Simulation summary

Q: What does BEEF-vdW give for TiCuGa2 [Cmcm]?
A: The formation energy is -0.22 eV per atom.

Task: estimate the vdW-DF2 result for HgIn4As4Se [R3m].
Answer: formation energy -0.19 eV per atom

Q: What does DFT (r2SCAN) give for CrV2NbN4 [I-4m2]?
A: The formation energy is -1.09 eV per atom.

Task: estimate the DFT (r2SCAN) result for Li2TlNbO4 [I-42m].
Answer: formation energy -2.26 eV per atom

Task: estimate the SevenNet-l3i5 (machine-learned potential) result for scheelite-type SrZnF4.
Answer: formation energy -3.17 eV per atom

Task: estimate the hybrid DFT (HSE06) result for K2MnBr4 [I4/mmm] (remark: not the ground state).
Answer: formation energy -1.67 eV per atom

Task: estimate the DFT-PBEsol result for CoGaAl2 [Cmcm].
Answer: formation energy -0.32 eV per atom

Task: estimate the RPA@r²SCAN result for CrB3 [R-3m].
Answer: formation energy -0.25 eV per atom

Q: What does LAK give for ordered Ta0.625Nb0.375 [P4/mmm] (remark: doubtful: it includes the strain energy of another functional's geometry)?
A: The formation energy is 0.03 eV per atom.

Q: What does mBEEF give for HfIr2Cu [P4/mmm]?
A: The formation energy is -0.63 eV per atom.

Task: estimate the LAK result for MgHg2S3 [Cm] (ordered variant in Cm) (remark: doubtful: it includes the strain energy of another functional's geometry).
Answer: formation energy -0.59 eV per atom

Q: What does DFT (r2SCAN) give for ZrNiGa [P-62m]?
A: The formation energy is -0.70 eV per atom.

Task: estimate the r²SCAN+SOC result for Cu7In [Fm-3m].
Answer: formation energy 0.04 eV per atom

Task: estimate the DFT-PBEsol result for FeCo3Ni2 [Cmmm].
Answer: formation energy 0.00 eV per atom

Q: What does DFT (r2SCAN) give for sodium indate [R-3m]?
A: The formation energy is -1.92 eV per atom.

Q: What does SevenNet-0 (machine-learned potential) give for V6NiGa [Pm-3]?
A: The formation energy is -0.17 eV per atom.

Task: estimate the HSE06+D3(BJ) result for C6Cl4BrNO [P2_1] (remark: doubtful: it includes the strain energy of another functional's geometry).
Answer: formation energy 0.05 eV per atom

Task: estimate the TM result for Mg4BC [P-3m1] (P-3m1 site ordering, fraction of unlike pairs = 0%).
Answer: formation energy 0.26 eV per atom

Q: What does hybrid DFT (HSE06) give for LiLu2NbO6 [P21/c]?
A: The formation energy is -3.15 eV per atom.

Task: estimate the MACE-MPA-0 (machine-learned potential) result for YAu2Cu3O6 [C2/m].
Answer: formation energy -0.97 eV per atom

Task: estimate the r²SCAN+rVV10 result for BeHgZn2S3Se [Cm].
Answer: formation energy -0.76 eV per atom

Task: estimate the r²SCAN+rVV10 result for ZnPbO3 [R32].
Answer: formation energy -1.26 eV per atom

Q: What does WC give for Ta4WCr3N4 [Amm2] (remark: doubtful: it includes the strain energy of another functional's geometry)?
A: The formation energy is -1.01 eV per atom.

Task: estimate the DFT-PBEsol result for PtPdTe3Se [P3m1].
Answer: formation energy -0.38 eV per atom